1. bare TiN(100) surface, reaction [C2H5S]* + MoCl5 → Cl* + [C2H5S]MoCl4* at a full inhibitor layer of diethyl disulfide (bound by Et2S2 → 2 C2H5S*; 2.8 per nm²), less one molecule per cell,, at a gas pressure of 10 Pa, in a 1.78 nm² simulation cell: transition-state theory on rev-vdW-DF2//r2SCAN+rVV10 (remark: not checked against measurements; from a constrained structure, not a true saddle; with estimated vibrations) log10 of the reaction probability per impingement at T = 400 °C 0.0